{"formula": "TlLuF6", "sg": "R-3", "xc": "HSE06 hybrid DFT", "calculated bandgap energy [eV]": 5.79}
{"formula": "NpPdTe", "sg": "P63/mmc", "xc": "GGA-PBE", "absolute value of the spin polarization at EF [%]": 57, "magnetic energy difference ΔE = E_other − EFM (lowest-energy other order) [meV per magnetic atom]": 30}
{"formula": "NOBr", "sg": "Cm", "xc": "HSE06+D3", "calculated min. direct gap [eV]": 2.65, "mass density [g/cc]": 2.94, "formation energy ΔEcp relative to the most competing phases [meV/atom]": 242}
{"formula": "PtCoBa2O6", "sg": "P-3m1", "xc": "r2SCAN meta-GGA", "formation energy per atom [eV per atom]": -1.86}
{"formula": "Ni3LiH4", "sg": "I4/mmm", "xc": "r2SCAN meta-GGA", "remark": "the magnetic order is undecided", "magnetic moment [μ_B/atom]": 0.00}
{"formula": "Ta2Hf2Mg3S8", "sg": "P1", "xc": "r2SCAN meta-GGA", "mean atomic volume [Å^3/atom]": 17.5}
{"formula": "GaMnO3", "sg": "Cc", "xc": "r2SCAN+U", "mass density [g/cc]": 5.72}
{"formula": "LiNi3FeO5", "sg": "Cm", "xc": "r2SCAN+U", "formation energy ΔEcp relative to the most competing phases [meV/atom]": 10}
{"formula": "SnFeLiO4", "sg": "Cmc21", "xc": "r2SCAN+U", "mass density [g/cc]": 5.30, "formation energy ΔEcp relative to the most competing phases [meV/atom]": 19, "measured": "SnFeLiO4 (ramsdellite, Pnma): density = 5.32 g/cm³ (powder, high-temperature form)"}
{"formula": "Hg3Sm", "sg": "Pm-3m", "xc": "r2SCAN meta-GGA", "mass density [g/cc]": 12.66, "density of states at the Fermi level [per eV per atom]": 0.907}
{"formula": "RbCsO", "sg": "Pnma", "xc": "r2SCAN+rVV10", "position of the strongest infrared absorption line [cm⁻¹]": 211, "band strength A of the most intense infrared absorption [km/mol per formula unit]": 448, "summed intensity of all IR-active modes per unit volume [km/mol per Å³]": 12.56, "IR intensity ratio I_max/ΣI [%]": 39, "frequency of the highest optical mode at q = 0 neglecting LO–TO splitting [cm⁻¹]": 296}
{"formula": "Li2BeC2O6", "sg": "P1", "xc": "r2SCAN meta-GGA", "formation energy per atom [eV per atom]": -1.98}
{"formula": "CoSb3 skutterudite", "xc": "r2SCAN meta-GGA", "magnetic moment [μ_B/atom]": 0.00}
{"formula": "YAcNb2O8", "sg": "I-4", "xc": "r2SCAN meta-GGA", "mass density [g/cc]": 6.31, "formation energy ΔEcp relative to the most competing phases [meV/atom]": 36, "cohesive energy [eV per atom]": 7.01}
{"formula": "CaTlI3", "sg": "Pm-3m", "xc": "DD-RSH-CAM with spin-orbit coupling", "calculated bandgap energy [eV]": 3.86}
{"formula": "Pd3Mn4Ti2", "sg": "P4/nmm", "xc": "r2SCAN meta-GGA", "mass density [g/cc]": 7.73, "formation energy ΔEcp relative to the most competing phases [meV/atom]": 36, "cohesive energy [eV per atom]": 4.23, "density of states at the Fermi level [per eV per atom]": 0.56}